Q: What does GGA-PBEsol give for chlorine substituting for oxygen (Cl_O) (site 2 of 4) in monoclinic UI2O8 (P2_1/c, no. 14) (1/32 substitution)?
A: The net magnetic moment of the simulation cell (spin only) is 1 Bohr magnetons and the maximum site-projected spin moment is 0.644 Bohr magnetons.

Task: estimate the MACE-MPA-0 (machine-learned potential) result for cubic La6CSb2 (111) (Fm-3m, no. 225) (t_film = 11.5 Å).
Answer: surface energy 0.4 J/m^2

Q: What does r²SCAN give for hexagonal intermetallic AuAg5 (10-10) (P-62m, no. 189) (t_film = 12.9 Å)?
A: The avg. NN distance rNN is 2.830 Å, the geometric slab thickness excluding atomic radii is 11.38 Å and the shortest interatomic contact is 2.800 Å.

Task: estimate the PET-OMat-S+D3(BJ) (machine-learned potential) result for orthorhombic CaMg3F8 (calcium magnesium fluoride) (Immm, no. 71).
Answer: ΔE_mix vs. P42/mnm MgF2 and P42/mnm CaF2 29.67 meV atom⁻¹

Q: What does MACE-MPA-0 (machine-learned potential) give for monoclinic Nb8B3C (C2/m, no. 12)?
A: The arithmetic mean of the Voigt and Reuss shear moduli is 46.89 GPa, the E_VRH is 131.2 GPa, the highest Γ-point phonon frequency of the simulation cell is 577.1 cm-1, the ΔE_mix vs. Pnnm Nb2C and Pnnm Nb2B is -2.385 meV atom⁻¹, the VRH Poisson's ratio is 0.399 and the longitudinal sound speed in the polycrystalline material is 6.081 km/s.

Q: What does r²SCAN give for the (010) surface of orthorhombic HfNiGe (hafnium nickel germanide) (Pnma, no. 62) (t_film = 3.8 Å)?
A: The work function Φ is 4.4 eV.

Task: estimate the HSE result for hexagonal intermetallic MoPt3Pd3 (0001) (P6_3/m, no. 176) (t_film = 4.5 Å) (remark: doubtful: it includes the strain energy of another functional's geometry).
Answer: surface energy 1.8 J/m^2

Q: What does PBEsol+D3(BJ) give for monoclinic Cu2HgSiS2Te2 (C2, no. 5)?
A: The calculated E_gap (HOMO-LUMO) is 0.057 eV.

Q: What does r²SCAN+rVV10 give for hexagonal intermetallic Hf2PdAl3 (P6_3/mmc, no. 194)?
A: The electronic DOS in a window of about ±0.4 eV centered on the Fermi energy is 0.737 states/eV per atom.

Q: What does optB88-vdW give for orthorhombic Ca2MgTeS2 (Immm, no. 71)?
A: The formation energy is -1.9 eV/atom.

Q: What does GGA-PBEsol give for phosphorus substituting for oxygen (P_O) (site 3 of 3) in triclinic Te2O3F2 (P-1, no. 2) (1/12 substitution) (remark: doubtful: it includes the strain energy of another functional's geometry)?
A: The substitution energy is 4.2 eV.

Q: What does r²SCAN+D3(BJ) give for a neutral Ge-on-Zr antisite in Zr2TaGe2 (P4/mbm) (40-atom cell, from the pure elements)?
A: The energy of formation is 4.2 eV.

Task: estimate the r²SCAN+D3(BJ) result for a neutral vacant sulfur site (Va_S) (site 2 of 5) in triclinic Hf2Zr2S5Te3 (P1, no. 1) (24-atom host supercell).
Answer: mean radial shift ⟨Δr⟩ of the defect's first neighbours (negative if inward) 0.098 Å and maximum host-atom displacement Δr_max 0.114 Å

Q: What does GGA-PBEsol give for germanium substituting for gallium (Ge_Ga) (6-fold site) in monoclinic intermetallic Y3Cu2Ga9 (C2/m, no. 12) (1/18 substitution)?
A: The substitution energy is 0.3 eV.

Q: What does HSEsol+SOC give for a 2D form of rhombohedral ZrTe2 (zirconium telluride) (R-3m, no. 166) (2 layers thick)?
A: The calculated band-gap energy is 0.0 eV.

Q: What does GGA-PBEsol give for gallium substituting for zinc (Ga_Zn) in cubic intermetallic RuRhZnSn (F-43m, no. 216) (1/8 substitution)?
A: The electronic DOS in a window of about ±0.4 eV centered on the Fermi energy is 0.321 states/eV per atom.